Simulation summary

[LDA] anatase TiO2 with 1 La for Ti and 1 Sb for Ti in 16 formula units, lowest arrangement found, stress-free (remark: the same calculation in r2SCAN+rVV10 missed its lab check; the rutile cell is partly reconstructed; the rutile cell can't hold a distortion that may lower it; these methods wrongly put other TiO2 phases below rutile): E_rel (rutile reference) = -7.2 meV per formula unit
[r2SCAN+rVV10] 16-formula-unit anatase TiO₂ cell containing 1 substitutional Er_Ti and 1 interstitial H_i, lowest arrangement found, stress-free (remark: this method missed its lab check; the rutile cell can't hold a distortion that may lower it; these methods wrongly put other TiO2 phases below rutile): E_rel (rutile reference) = 7.7 meV per formula unit
[r2SCAN+rVV10] α-PbO2-type TiO2 with 1 Lu for Ti and 1 Ta for Ti in 16 formula units, lowest arrangement found, stress-free (remark: this method missed its lab check; the rutile cell can't hold a distortion that may lower it; these methods wrongly put other TiO2 phases below rutile; the α-PbO2-type cell's phonons weren't tested): E_rel (rutile reference) = -43.1 meV per formula unit
[r2SCAN+rVV10] α-PbO2-type TiO2 with 1 Pb for Ti and 2 Ta for Ti in 16 formula units, lowest arrangement found, stress-free (remark: this method missed its lab check; the rutile cell can't hold a distortion that may lower it; the α-PbO2-type cell is partly reconstructed; these methods wrongly put other TiO2 phases below rutile; the α-PbO2-type cell's phonons weren't tested): E_rel (rutile reference) = -60.8 meV per formula unit
[HSE06 on r2SCAN+rVV10 geometries] α-PbO₂-phase TiO₂ with 1 Dy on the Ti sublattice and 1 F on the O sublattice per 16-f.u. supercell, lowest arrangement found, stress-free (remark: the same calculation in r2SCAN+rVV10 missed its lab check; the rutile cell can't hold a distortion that may lower it; the frozen 4f shell biases this method; these methods wrongly put other TiO2 phases below rutile; the α-PbO2-type cell's phonons weren't tested): E_rel (rutile reference) = -21.0 meV per formula unit